First-principles data

Calculations on cubic LaFe₃O₄ (lanthanum iron oxide) (Pm3̄n) with DFT-HSE06 yield a density of states within about 0.4 eV of the Fermi level of 0.306 states/eV per atom, a spin polarisation near the Fermi level of -83.94 % and a largest spin moment on one atom of 3.498 μB. Calculations on rhombohedral Al₆GaP₆Sb (R3m) with DFT (LDA) yield a density of states within about 0.4 eV of the Fermi level of 0.055 states/eV per atom.